Within DFT (r2SCAN), CaMoO3(SeO3) (space group P-1) is found to have a volume of 13 A^3/atom.
Within DFT (r2SCAN), TiAu2Zn (space group Fm-3m) is found to have a C11 of 159 GPa, a C12 of 149 GPa and a C44 of 69.4 GPa.
Within DFT (r2SCAN), Ta3NiRu2 (space group Cmmm) is found to have an interband ε_2 at 3 eV of 21 and an interband ε_2 at 5 eV of 15.
Within DFT (r2SCAN), Ni2IrS4 (space group Imma) is found to have a minimum nickel–sulfur bond distance d_min of 2.19 angstrom and a minimum iridium–sulfur bond distance d_min of 2.35 angstrom.
Mg15Bi (space group P-6m2) was studied in DFT (r2SCAN), where its mean imaginary dielectric constant ε₂ due to interband transitions at wavelengths of 800 to 2500 nm equals 80.
Ba4Rh3NbO12 (space group R-3m) was studied in DFT (r2SCAN), where its mean imaginary dielectric constant ε₂ due to interband transitions at wavelengths of 800 to 2500 nm equals 5.5.
C12H7BrN2O2S (space group P-1) was studied in r²SCAN+rVV10, where its number of 2p electrons per carbon atom in filled states equals 2.6, its mean energy of the filled carbon 2p states measured from the valence band edge equals -5.08 eV, its number of 1s electrons per hydrogen atom in filled states equals 0.7, its mean energy of the filled hydrogen 1s states measured from the valence band edge equals -5.69 eV, its number of 2p electrons per oxygen atom in filled states equals 4.6 and its mean energy of the filled oxygen 2p states measured from the valence band edge equals -3.51 eV.
Gd3CoAlS7 (space group P6_3) was studied in DFT (r2SCAN), where its K/μ equals 1.81, its compressional wave velocity equals 4.66 km s⁻¹, its transverse acoustic velocity equals 2.63 km s⁻¹, its average sound velocity equals 2.93 km s⁻¹, its Θ_D equals 317 K and its minimum lattice thermal conductivity equals 0.73 W/mK.
Cs2RbTlO3 (space group C2/m) was studied in r²SCAN+rVV10, where its theoretical bandgap equals 2.1 eV.
Within r²SCAN + spin-orbit coupling, C3H4BN2Cl3 (space group P-1) is found to have a spin-orbit-induced spin splitting in the valence band of 0.00 meV, a linear spin-splitting coefficient for holes of 0.00 eV Å, a conduction-band spin splitting of 0.00 meV and a spin-splitting coefficient α_CB of 0.00 eV Å.
Eu2InSbO7 (space group Imma) was studied in DFT (r2SCAN), where its number of 5p electrons per indium atom in filled states equals 0.7, its mean energy of the filled indium 5p states measured from the valence band edge equals -3.34 eV, its number of 5s electrons per antimony atom in filled states equals 0.7, its mean energy of the filled antimony 5s states measured from the valence band edge equals -8.19 eV, its number of 5p electrons per antimony atom in filled states equals 1.1 and its mean energy of the filled antimony 5p states measured from the valence band edge equals -4.91 eV.
Within r²SCAN+rVV10, K3Pm2DyTe6 (space group C2/m) is found to have a minimum dysprosium–tellurium bond distance d_min of 3.10 angstrom, a minimum promethium–tellurium bond distance d_min of 3.16 angstrom and a minimum potassium–tellurium bond distance d_min of 3.47 angstrom.